Relaxed structures from a DFT study of interstitial O near the interface of SiO2 on GaN(1-100)

They can include metastable forms and reference structures, such as a clean host or a free molecule. Learned potentials proposed many of the starting structures, and made any amorphous part.

A periodic cell (Ga80H4N80O71Si35, charge -2), relaxed in HSE06:
270
Lattice="12.7344 0 0 0 10.3688 0 -0.7418 0.9081 25.2844" pbc="T T T"
N 10.877 4.686 0.419
Ga 10.908 2.714 0.59
N 4.555 4.856 0.582
Ga 10.928 7.915 0.63
Ga 1.389 8.038 0.638
N 10.857 9.873 0.627
N 1.476 10.026 0.599
Ga 1.403 2.788 0.668
N 7.69 4.614 0.682
N 1.387 4.743 0.656
Ga 7.744 8.024 0.667
Ga 4.591 2.897 0.782
Ga 4.549 8.076 0.805
N 4.624 10.03 0.808
Ga 7.737 2.704 0.931
N 7.703 10 0.876
Ga 12.524 0.232 1.49
Ga 9.323 5.361 1.54
Ga 12.477 5.415 1.473
N 12.517 2.182 1.56
Ga 6.154 5.439 1.629
Ga 2.961 5.481 1.584
N 9.338 7.31 1.603
N 6.163 7.382 1.648
N 12.536 7.368 1.579
Ga 9.354 0.209 1.706
Ga 2.993 0.294 1.687
N 2.985 2.244 1.663
N 9.406 2.154 1.71
N 2.926 7.423 1.668
Ga 6.154 0.281 1.814
N 6.112 2.218 1.805
N 12.511 4.784 3.338
Ga 12.521 2.823 3.41
N 2.978 4.816 3.415
N 9.354 4.776 3.4
Ga 9.359 7.971 3.447
Ga 12.532 8.005 3.418
N 12.539 9.972 3.354
Ga 9.383 2.825 3.512
Ga 2.974 2.861 3.494
N 6.155 4.811 3.462
Ga 2.951 8.029 3.498
Ga 6.17 8.008 3.491
N 9.363 9.931 3.498
N 2.979 9.989 3.48
Ga 6.158 2.863 3.588
N 6.161 9.959 3.575
Ga 1.36 5.432 4.342
Ga 10.954 5.42 4.347
Ga 7.781 0.237 4.431
Ga 10.974 0.225 4.37
Ga 1.364 0.253 4.363
Ga 4.557 0.258 4.439
N 1.368 2.209 4.361
N 4.549 2.212 4.431
N 7.782 2.196 4.419
N 10.972 2.183 4.391
Ga 4.556 5.449 4.391
Ga 7.774 5.426 4.378
N 1.363 7.384 4.383
N 4.561 7.394 4.379
N 7.764 7.37 4.374
N 10.959 7.37 4.359
Ga 1.379 2.842 6.217
Ga 10.963 2.836 6.234
N 1.379 4.796 6.178
N 4.577 4.801 6.214
N 7.779 4.79 6.205
N 10.959 4.789 6.184
Ga 1.387 8.017 6.235
Ga 4.58 8.024 6.227
Ga 7.765 8.016 6.218
Ga 10.97 8.007 6.219
N 1.39 9.978 6.185
N 4.574 9.976 6.237
N 7.775 9.969 6.236
N 10.969 9.966 6.194
Ga 7.787 2.84 6.259
Ga 4.572 2.851 6.262
N -0.194 2.195 7.14
N 2.973 2.205 7.121
N 6.183 2.202 7.137
Ga 2.967 5.435 7.143
Ga 6.185 5.433 7.141
N 2.998 7.385 7.115
N 6.17 7.385 7.132
N 9.357 7.373 7.078
Ga -0.186 10.603 7.149
Ga 2.975 10.621 7.135
Ga 6.174 10.613 7.145
Ga 9.379 10.617 7.132
N 9.376 2.203 7.156
Ga -0.198 5.432 7.169
Ga 9.379 5.424 7.157
N -0.185 7.38 7.151
Ga 9.359 8.023 8.914
N 3.006 9.981 8.938
N 9.365 9.984 8.938
Ga -0.196 2.848 8.991
Ga 2.984 2.849 8.965
Ga 6.198 2.846 8.982
Ga 9.386 2.848 9.021
N -0.193 4.798 8.997
N 2.976 4.795 8.961
N 6.199 4.796 8.964
N 9.39 4.788 8.982
Ga -0.161 7.986 9.05
Ga 3.028 8.029 8.972
Ga 6.175 8.016 8.992
N -0.176 9.956 8.957
N 6.179 9.969 8.951
N 1.404 2.175 9.84
N 4.6 2.187 9.841
N 7.784 7.361 9.834
N 10.893 7.375 9.789
N 7.772 2.211 9.926
N 10.966 2.2 9.926
Ga 4.579 5.437 9.866
Ga 7.807 5.405 9.921
N 1.51 7.402 9.883
N 4.595 7.389 9.941
Ga 1.416 10.579 9.895
Ga 4.584 10.595 9.883
Ga 7.772 10.624 9.857
Ga 10.97 10.612 9.873
Ga 10.982 5.442 10.026
Ga 1.374 5.474 9.981
Ga 4.593 2.845 11.65
Ga 1.41 2.855 11.646
Ga 7.831 8.021 11.638
N 7.76 9.969 11.647
N 4.61 4.797 11.663
Ga 10.981 7.992 11.663
N 1.461 9.919 11.687
N 4.583 9.947 11.687
N 10.949 9.945 11.653
Ga 7.769 2.836 11.796
Ga 11.007 2.853 11.804
N 1.426 4.785 11.764
N 7.814 4.774 11.769
N 10.926 4.762 11.838
Ga 4.611 8.009 11.826
Ga 1.414 7.995 11.858
N -0.188 7.146 12.023
N 3.009 2.193 12.502
N -0.111 2.013 12.577
N 9.373 2.125 12.63
Ga 6.19 5.374 12.634
N 6.297 7.33 12.59
N 9.373 7.415 12.639
Ga -0.172 10.402 12.63
Ga 6.174 10.536 12.629
Ga 9.374 10.563 12.568
N 6.143 2.132 12.698
Ga 3.018 5.399 12.664
Ga 2.998 10.581 12.677
Ga 9.396 5.432 12.793
Ga -0.102 5.56 13.029
N 3.18 7.361 13.075
H 9.381 2.396 13.613
Si 2.962 2.825 14.141
O -0.179 9.354 14.1
Si 0.087 2.607 14.203
O -0.309 4.125 14.201
O 2.981 4.407 14.161
O 6.034 4.396 14.164
Si 6.418 7.969 14.232
O 6.122 9.538 14.157
O 9.257 9.758 14.167
H 2.951 10.22 14.157
Si 5.814 2.826 14.3
Si 9.307 8.159 14.258
O 9.26 5.093 14.601
O 0.261 6.667 14.569
O 1.585 2.253 14.763
O 4.345 2.312 14.803
Si 3.671 7.486 14.849
O 5.253 7.085 14.931
O 7.872 7.641 14.875
Si 12.245 8.014 14.944
O 10.617 7.702 15.043
O 11.81 1.703 15.092
O 6.758 2.178 15.414
O 3.757 8.885 15.731
O 2.847 6.463 15.79
Si 9.295 4.674 16.136
O 10.223 3.366 16.297
Si 11.342 2.269 16.513
O -0.109 8.416 16.483
O 7.868 4.139 16.692
Si 7.243 2.675 16.863
O 8.163 1.414 17.237
O -0.14 2.93 17.287
O 9.749 5.728 17.292
Si 3.713 9.116 17.339
O 10.769 1.05 17.403
Si 2.611 6.376 17.383
O 2.495 10.178 17.498
O 1.054 6.435 17.809
Si 0.034 7.702 17.893
O 6.173 2.867 18.048
O 3.339 7.687 18.002
O 3.288 5.065 18.058
Si 9.363 0.994 18.181
O 4.99 9.58 18.27
O 11.395 7.247 18.567
Si 10.049 6.405 18.715
O 9.178 9.872 18.7
Si 0.291 2.621 18.802
Si 1.531 10.13 18.793
O 0.653 1.072 18.947
O 0.61 8.828 18.893
O 1.511 3.539 19.202
O 8.825 7.365 19.171
Si 2.997 4.069 19.299
O 9.355 2.083 19.385
O 4.012 2.824 19.351
Si 5.593 2.559 19.508
O 11.832 2.98 19.811
Si 8.607 8.835 19.779
Si 5.613 9.832 19.774
O 5.891 1.044 19.929
O 10.299 5.421 19.994
O 7.024 9.065 19.979
O 2.551 10.017 20.02
Si 10.533 2.316 20.465
O 6.212 3.482 20.7
O 3.105 4.789 20.734
O 3.212 7.353 20.763
O 10.955 0.853 20.97
Si 3.118 8.941 21.056
O 4.69 9.381 21.05
O 8.076 5.254 21.247
O 5.433 5.941 21.171
O 9.467 9.04 21.159
Si 9.662 4.946 21.396
Si 3.823 6.031 21.423
Si 6.553 4.816 21.535
O 9.952 3.357 21.554
O 12.064 8.915 21.819
Si 10.73 9.85 21.785
O 2.046 9 22.251
O 10.308 5.649 22.743
Si 0.566 9.213 22.848
O 3.454 5.943 23.015
O 0.322 10.808 23.144
O 6.494 4.698 23.161
O 10.508 10.38 23.293
O 2.64 0.895 23.82
O 8.217 11.058 23.803
O 8.237 6.524 23.907
O 5.437 11.108 23.877
Si 9.841 6.41 24.106
O 5.615 6.876 24.143
Si 6.837 5.848 24.24
O 0.494 8.368 24.212
Si 9.755 1.016 24.271
Si 1.103 1.263 24.26
Si 4.019 6.675 24.331
O 10.382 7.881 24.348
O 10.12 2.574 24.363
O 0.785 2.824 24.353
H 7.09 8.743 24.437
Si 6.874 1.194 24.526
Si 4.033 1.318 24.489
O 4.065 2.911 24.525
O 3.466 8.151 24.514
O 6.99 2.766 24.638
H 0.67 6.006 24.983

A periodic cell (Ga160H8N160O141Si70, charge +2, net moment 2 μB), relaxed in HSE06:
539
Lattice="12.7344 10.3688 0 -12.7344 10.3688 0 -0.7418 0.9081 25.2844" pbc="T T T"
N -1.847 4.694 0.422
N -1.842 15.066 0.431
Ga -1.831 2.718 0.584
N 4.575 4.84 0.641
Ga -1.804 7.932 0.646
Ga 1.393 8.042 0.606
N 10.853 9.88 0.641
N -11.27 10.031 0.603
N 1.46 10.03 0.607
Ga -1.83 13.094 0.601
N 4.567 15.196 0.628
Ga 1.392 18.409 0.606
Ga 1.404 2.79 0.682
N -5.03 4.608 0.698
N 1.395 4.744 0.671
Ga -5.005 8.016 0.687
Ga 7.741 8.014 0.696
N -1.884 9.886 0.659
Ga 1.402 13.159 0.687
N -5.021 14.975 0.706
N 1.392 15.111 0.675
Ga -1.801 18.297 0.654
Ga -8.188 8.048 0.792
Ga 4.553 8.06 0.814
N -8.112 10.005 0.824
N 4.62 10.011 0.837
Ga -8.14 13.249 0.801
Ga 4.589 13.242 0.802
N -5.037 9.985 0.905
N 7.696 9.982 0.907
Ga -5.002 13.062 0.941
Ga 7.727 13.062 0.933
Ga -0.215 0.233 1.487
Ga -3.405 5.359 1.534
Ga -0.256 5.42 1.461
Ga -0.216 10.605 1.496
Ga -3.397 15.728 1.547
Ga -0.253 15.79 1.473
N -0.225 2.183 1.569
Ga -6.573 5.422 1.643
Ga 2.967 5.478 1.592
N -3.399 7.309 1.616
N -0.188 7.372 1.586
N -0.223 12.554 1.582
Ga 2.966 15.845 1.591
N -3.392 17.676 1.632
N -0.185 17.741 1.594
Ga 6.174 5.424 1.653
N -6.581 7.365 1.683
N 2.918 7.419 1.677
N 6.162 7.367 1.69
Ga -9.746 10.647 1.685
Ga -3.391 10.579 1.722
Ga 2.984 10.649 1.691
Ga 9.348 10.575 1.712
N -3.331 12.523 1.732
N 9.401 12.52 1.717
N -9.752 12.599 1.682
N 2.979 12.598 1.689
N 2.919 17.786 1.673
Ga -6.589 10.632 1.831
Ga 6.149 10.636 1.834
N -6.621 12.571 1.834
N 6.111 12.573 1.833
N -0.232 4.783 3.346
Ga -0.226 2.818 3.403
N -3.394 4.772 3.412
N 2.972 4.809 3.436
Ga -3.395 7.97 3.446
Ga -0.206 8.006 3.411
N -0.207 9.97 3.382
Ga -0.223 13.194 3.416
N -3.386 15.143 3.426
N -0.229 15.154 3.357
N 2.97 15.179 3.438
Ga -0.202 18.374 3.422
N -0.207 20.339 3.373
Ga -3.367 2.818 3.507
Ga 2.969 2.851 3.495
Ga -9.792 8.024 3.496
Ga -6.58 7.998 3.515
Ga 2.942 8.025 3.495
Ga 6.165 8 3.517
Ga 9.352 7.969 3.463
N -3.384 9.928 3.529
N 9.351 9.927 3.521
N -9.766 9.982 3.497
N 2.965 9.982 3.505
Ga -3.362 13.191 3.521
Ga 2.966 13.225 3.501
N -6.577 15.169 3.498
N 6.148 15.171 3.492
N -6.583 9.948 3.61
N 6.149 9.949 3.612
Ga -6.581 13.219 3.603
Ga 6.148 13.222 3.6
Ga -1.797 5.414 4.324
Ga 1.35 5.425 4.323
Ga -1.788 15.789 4.346
Ga 1.352 15.8 4.337
N -1.776 2.178 4.401
N 1.357 2.205 4.373
Ga -4.971 5.422 4.379
Ga 4.551 5.44 4.389
N -8.195 7.389 4.427
N -4.974 7.367 4.419
N -1.787 7.365 4.368
N 1.353 7.378 4.407
N 4.542 7.386 4.417
N 7.763 7.366 4.427
Ga -11.381 10.616 4.359
Ga -8.193 10.615 4.449
Ga -1.773 10.596 4.374
Ga 1.352 10.623 4.364
Ga 4.542 10.621 4.449
Ga 7.772 10.596 4.445
Ga 10.962 10.588 4.369
N -1.772 12.551 4.418
N 1.357 12.576 4.388
N 7.774 12.556 4.445
Ga -4.963 15.79 4.391
Ga 4.545 15.814 4.397
N -1.777 17.738 4.393
N 1.357 17.75 4.414
Ga -4.964 10.597 4.45
N -8.195 12.571 4.455
N -4.957 12.557 4.455
N 4.537 12.574 4.461
Ga -1.8 2.823 6.218
Ga 1.364 2.829 6.203
N -4.978 4.789 6.229
N -1.81 4.783 6.186
N 1.363 4.792 6.188
N 4.565 4.798 6.235
Ga -4.983 8.014 6.248
Ga -1.808 8.013 6.186
Ga 1.368 8.026 6.222
Ga 4.563 8.024 6.238
N -11.363 9.975 6.207
N -1.781 9.965 6.229
N 1.369 9.978 6.221
N 10.949 9.963 6.219
Ga -1.792 13.206 6.236
Ga 1.365 13.216 6.216
N -4.97 15.158 6.242
N -1.795 15.159 6.208
N 1.366 15.168 6.2
N 4.558 15.172 6.244
Ga -1.779 18.377 6.229
Ga 1.372 18.388 6.244
Ga -8.187 8.022 6.261
Ga 7.763 8.012 6.256
N -8.183 9.972 6.272
N -4.969 9.966 6.283
N 4.548 9.972 6.275
N 7.759 9.964 6.275
Ga -8.175 13.21 6.262
Ga -4.964 13.204 6.271
Ga 4.556 13.221 6.268
Ga 7.765 13.203 6.26
N -0.217 2.187 7.139
Ga -6.57 5.435 7.147
Ga -3.386 5.42 7.138
Ga -0.23 5.411 7.108
Ga 2.957 5.424 7.11
N -0.222 7.37 7.149
Ga -9.783 10.607 7.149
Ga -0.205 10.626 7.143
Ga 2.953 10.63 7.142
Ga 9.365 10.605 7.148
N -9.78 12.565 7.137
Ga -6.568 15.8 7.149
Ga -0.215 15.803 7.148
Ga 2.952 15.813 7.138
Ga -0.205 20.967 7.14
N -6.584 7.386 7.174
N -3.371 7.377 7.159
N 2.955 7.383 7.177
N 6.144 7.385 7.177
Ga -6.582 10.614 7.156
Ga -3.368 10.612 7.157
Ga 6.156 10.615 7.153
N -6.57 12.573 7.17
N -3.372 12.566 7.194
N -0.212 12.57 7.167
N 2.953 12.576 7.153
N 6.163 12.571 7.167
N 9.355 12.563 7.178
Ga -3.374 15.795 7.155
N -3.369 17.745 7.163
N -0.198 17.753 7.205
N 2.955 17.764 7.205
Ga -0.319 8.057 8.919
Ga -0.239 2.799 8.958
N -3.391 4.789 8.989
N -0.252 4.771 8.961
N 2.975 4.786 8.952
Ga -6.593 8.03 9.005
Ga -3.395 8.021 8.979
Ga 6.161 8.028 9.007
Ga 3.066 8.072 8.961
N -9.77 9.986 8.988
N -6.582 9.979 8.983
N -3.365 9.976 9.008
N -0.197 9.972 9.003
N 2.973 9.984 8.99
N 6.151 9.976 8.985
N 9.353 9.976 8.987
Ga -9.754 13.181 8.953
Ga -6.564 13.222 8.99
Ga -3.384 13.215 9.024
Ga -0.216 13.222 8.985
Ga 2.97 13.231 8.965
Ga 6.173 13.225 8.985
Ga 9.338 13.203 9.008
N -6.57 15.179 9
N -3.375 15.162 9.007
N -0.217 15.172 9.002
N 2.957 15.182 8.981
N 6.173 15.177 8.996
Ga -3.36 18.39 8.987
N -0.198 20.341 8.983
Ga -0.175 18.391 9.051
Ga 2.959 18.407 9.054
Ga 1.361 5.271 9.841
N -1.807 2.192 9.93
N 1.371 2.193 9.853
Ga -4.968 5.416 9.939
Ga -1.823 5.39 9.937
Ga 4.56 5.449 9.885
N 1.353 7.343 9.884
N -4.97 7.372 9.882
N 7.764 7.37 9.873
Ga -11.35 10.581 9.927
Ga -8.176 10.606 9.906
Ga -4.998 10.643 9.868
Ga -1.784 10.627 9.919
Ga 1.405 10.608 9.923
Ga 4.578 10.626 9.905
Ga 7.748 10.636 9.872
Ga 10.95 10.598 9.897
N -8.159 12.572 9.879
N 1.382 12.565 9.868
N 4.572 12.579 9.877
Ga -4.964 15.786 9.933
Ga 1.372 15.842 9.916
Ga 4.563 15.837 9.871
N -8.181 7.414 9.985
N -1.783 7.361 9.965
N 4.534 7.41 10.011
N -4.987 12.596 9.955
N -1.789 12.575 9.963
N 7.742 12.594 9.956
Ga -1.8 15.799 9.956
N -1.777 17.748 9.954
N 1.405 17.783 10.083
N 1.161 7.522 11.131
Ga 1.386 2.837 11.645
Ga 1.4 13.272 11.64
N 1.351 4.834 11.698
N 4.537 4.846 11.697
Ga 7.785 8.048 11.656
Ga -4.975 8.061 11.661
N -8.19 9.982 11.725
N -5.006 10.004 11.667
N 4.57 9.999 11.733
N 7.737 9.991 11.672
N 10.963 9.958 11.716
Ga -8.178 13.241 11.676
Ga 4.6 13.279 11.661
N 1.367 15.222 11.736
N 4.577 15.219 11.683
Ga -1.804 2.816 11.763
N -4.938 4.801 11.809
N -1.862 4.772 11.785
Ga -8.157 8.05 11.849
Ga -1.851 8.003 11.766
N -11.334 9.948 11.754
N -1.751 9.94 11.777
N 1.472 10.124 11.788
Ga -5.02 13.229 11.812
Ga 7.729 13.224 11.814
Ga -1.788 13.26 11.788
N -4.955 15.168 11.794
N -1.826 15.193 11.82
Ga -1.761 18.378 11.777
Ga 4.612 8.068 11.879
Ga 1.42 18.397 12.017
N -9.773 12.61 12.527
N 2.998 12.699 12.547
N -0.163 2.143 12.614
N -6.481 7.365 12.627
N 6.257 7.357 12.644
Ga -3.425 10.627 12.583
Ga -0.176 10.616 12.63
Ga 9.347 10.585 12.584
N -3.386 12.548 12.641
N -0.147 12.55 12.624
N 9.339 12.517 12.642
Ga -0.248 5.209 12.722
Ga 2.955 5.445 12.672
N -3.426 7.46 12.707
Ga -9.761 10.623 12.721
Ga -6.599 10.577 12.667
Ga 6.185 10.576 12.68
Ga 3.082 10.793 12.7
N -6.635 12.541 12.732
N 6.11 12.538 12.73
Ga -6.586 15.768 12.66
Ga 2.995 15.827 12.654
Ga 6.157 15.783 12.663
N -3.402 17.815 12.652
Ga -0.191 20.907 12.686
Ga -3.399 5.454 12.844
Ga 1.673 8.519 12.826
Ga -0.209 15.747 12.779
Ga -3.404 15.838 12.813
N -0.227 17.699 12.917
O -0.616 7.034 13.131
N 3.107 17.773 13.105
N 3.168 7.398 13.301
H -3.374 12.807 13.628
H 9.378 12.774 13.627
O 0.226 9.154 13.993
H 2.873 10.144 14.098
O 2.827 4.461 14.153
O -6.65 9.572 14.187
O 6.094 9.558 14.193
O 9.199 9.799 14.185
O -3.63 9.863 14.185
H -9.828 10.291 14.203
Si -9.84 13.243 14.17
Si 2.937 13.325 14.195
O -6.768 14.809 14.183
O 6.018 14.806 14.185
O 2.904 14.899 14.18
Si 0.046 2.714 14.263
O -0.182 4.296 14.27
Si -6.377 8.004 14.272
Si 6.418 7.998 14.292
Si -3.555 8.276 14.293
Si 0.076 13.127 14.27
Si -6.968 13.238 14.343
Si 5.791 13.24 14.339
O -0.226 14.689 14.276
Si -3.48 18.576 14.259
O -0.195 19.99 14.262
Si -0.557 18.458 14.526
O -3.23 5.12 14.628
Si -0.636 7.853 14.591
O -3.409 15.49 14.593
O 1.523 2.272 14.781
O 1.564 12.716 14.794
O -8.455 12.76 14.824
O 4.301 12.77 14.831
O -7.528 7.1 14.946
O -4.919 7.666 14.925
O 7.873 7.655 14.912
Si 3.631 17.883 14.901
O -2.101 18.137 14.938
Si 3.755 7.439 15.038
O -1.073 1.888 15.069
O 5.327 7.082 15.051
O -2.155 8.015 15.054
O -0.924 12.132 15.062
O 6.695 12.542 15.438
O -6.042 12.579 15.451
O -9.032 8.944 15.697
O 0.086 7.152 15.815
O 3.732 8.901 15.756
O 2.843 16.854 15.85
O 0.18 17.772 15.774
O 2.958 6.394 15.958
Si -3.435 15.045 16.135
Si -3.348 4.724 16.189
O -2.535 13.708 16.248
O -4.807 4.139 16.524
Si -1.459 12.58 16.529
Si -1.355 2.281 16.611
O -2.328 3.538 16.577
O -4.896 14.566 16.614
Si 7.306 13.066 16.837
Si -5.532 13.121 16.887
O 8.291 11.84 17.105
O 0.045 2.71 17.271
O -3.078 5.882 17.278
Si -8.829 9.18 17.309
O -2.072 11.291 17.265
O -4.604 11.889 17.291
O -0.222 13.197 17.344
O -2.964 16.078 17.278
Si 0.129 7.482 17.434
Si 3.923 9.165 17.362
O 10.796 11.392 17.428
Si 0.108 17.967 17.398
O 0.504 9.053 17.475
Si 2.794 16.8 17.483
Si 2.846 6.38 17.59
O 0.41 19.541 17.605
O -9.934 10.305 17.669
O 2.82 10.303 17.685
O 1.255 16.961 17.946
O 1.286 6.508 17.991
O -9.094 7.719 17.97
O 3.633 7.718 18.048
O -7.441 9.637 18.024
O 5.319 9.62 18.041
O 6.347 13.279 18.096
O -6.58 13.365 18.073
O 3.433 15.473 18.135
Si 9.369 11.416 18.19
Si -3.385 11.46 18.206
O -1.244 17.664 18.201
O 3.483 5.079 18.281
O -1.214 7.273 18.268
Si 1.431 9.959 18.442
Si -11.283 9.996 18.51
Si -2.58 16.866 18.632
Si -2.607 6.549 18.669
Si 0.425 2.506 18.829
O 9.018 9.987 18.763
Si 0.403 12.868 18.798
O -3.709 10.087 18.906
O 0.683 11.287 18.891
O 1.729 13.709 18.936
O 1.616 3.495 19.14
O -3.771 7.555 19.135
O -11.905 11.345 19.093
O -3.793 17.838 19.075
O -3.108 12.68 19.23
O 9.393 12.568 19.326
Si 3.11 14.39 19.307
Si 3.087 3.99 19.431
O 4.214 13.237 19.433
O -8.64 13.113 19.487
Si 5.649 9.821 19.645
Si -7.096 9.858 19.622
Si -7.042 12.926 19.551
Si 5.782 12.912 19.556
O -0.815 2.93 19.747
O 1.805 9.038 19.689
O 1.858 19.377 19.694
Si 8.572 8.855 19.808
O -6.667 11.397 19.848
Si -4.181 8.914 19.886
O 6.033 11.364 19.888
O -2.316 5.606 19.965
O -0.621 13.288 19.956
O -2.281 15.974 19.97
O -5.796 8.979 20.071
O 6.963 8.951 20.058
Si -2.161 2.376 20.424
O 4.313 9.51 20.529
O -8.414 9.582 20.54
Si -2.058 12.769 20.462
O -6.365 13.806 20.736
Si 2.897 8.755 20.833
O 6.47 13.738 20.769
O 3.002 15.077 20.759
O 3.108 4.638 20.896
O 3.252 7.199 20.891
Si -9.801 8.782 20.857
O 3.349 17.615 20.936
O -1.88 11.266 20.98
O 10.888 11.265 20.953
O -4.587 5.345 21.17
O 5.455 5.832 21.235
O 9.459 9.053 21.165
O -4.575 15.693 21.162
O 5.424 16.083 21.204
Si -2.993 5.067 21.343
O -3.317 9.072 21.261
Si -2.975 15.439 21.341
O -2.677 3.482 21.474
Si 3.858 5.885 21.55
O -2.652 13.856 21.488
Si -6.058 15.17 21.544
Si 3.833 16.222 21.515
Si 6.688 15.128 21.553
O -0.679 8.982 21.788
Si -2.028 9.898 21.821
O -0.663 19.349 21.776
Si -2.016 20.258 21.778
O 2.059 9.136 22.147
O -10.666 9.153 22.159
O -2.404 5.733 22.729
O -2.396 16.111 22.73
Si 0.582 9.283 22.797
Si 0.587 19.654 22.796
O 3.474 5.82 23.128
O -12.425 10.868 23.126
O 0.319 10.869 23.119
O 3.461 16.132 23.101
O 6.707 15.045 23.176
O -6.043 15.058 23.168
O -2.199 10.412 23.337
O 10.506 10.399 23.291
O -4.518 11.039 23.835
O 8.207 11.034 23.831
O -10.105 11.265 23.849
O -7.304 11.076 23.891
O 5.423 11.062 23.898
O 2.627 11.251 23.857
O -4.47 6.613 23.964
O -4.463 16.972 23.964
Si -2.866 6.455 24.111
O -7.12 6.804 24.119
Si -2.859 16.823 24.116
O 5.632 6.824 24.151
O 0.553 8.426 24.16
O 0.55 18.795 24.158
Si -5.841 5.855 24.252
Si -2.988 11.4 24.299
Si 9.743 11.387 24.276
Si -11.639 11.655 24.262
Si 1.095 11.652 24.265
Si -5.836 16.224 24.259
O -2.641 2.58 24.363
O 0.785 2.847 24.368
Si 4.042 6.634 24.384
O -2.289 7.907 24.378
O -2.64 12.961 24.379
O 0.786 13.213 24.374
Si 4.024 16.97 24.355
O -2.288 18.277 24.384
O -9.27 8.078 24.52
O 3.481 8.11 24.536
H -5.72 8.729 24.458
H 7.048 8.728 24.468
Si -5.871 11.539 24.545
Si 6.857 11.53 24.546
Si -8.702 11.672 24.501
Si 4.029 11.664 24.507
O -8.654 13.264 24.55
O 4.072 13.255 24.549
O -5.773 13.11 24.663
O 6.945 13.101 24.661
H 0.687 5.988 24.99
H 0.68 16.356 24.994
